Experimentally, As2Te2Se (amorphous) has an optical gap of 0.89 eV (optical absorption edge). vdW-DF-cx gives orthorhombic As2Te2Se (space group Immm, no. 71) a calculated band gap of 0.0 eV.